Calculations on magnesium fluoride (MgF₂) (P4₂/mnm, no. 136) (rutile-type, pulled along [100] with all other stress components at zero) with GGA-PBEsol yield a tensile Cauchy stress σ at a strain of 1% of 0.73 GPa, a tensile Cauchy stress σ at a strain of 2.5% of 1.86 GPa, a tensile Cauchy stress σ at a strain of 5% of 3.82 GPa, a tensile Cauchy stress σ at a strain of 7.5% of 5.82 GPa, a tensile Cauchy stress σ at a strain of 10% of 7.79 GPa and a tensile Cauchy stress σ at a strain of 12.5% of 9.67 GPa.
With r²SCAN, we obtain for nickel disilicide (NiSi₂) (Fm-3m, no. 225) (fluorite lattice, pulled along [100], free to deform laterally and in shear) (remark: past the first instability in r2SCAN) a tensile Cauchy stress σ at a strain of 40% of 27.6 GPa, a tensile Cauchy stress σ at a strain of 42.5% of 28.5 GPa, a tensile Cauchy stress σ at a strain of 45% of 29.3 GPa, a tensile Cauchy stress σ at a strain of 47.5% of 30.0 GPa, a tensile Cauchy stress σ at a strain of 50% of 30.7 GPa and a tensile Cauchy stress σ at a strain of 52.5% of 31.3 GPa.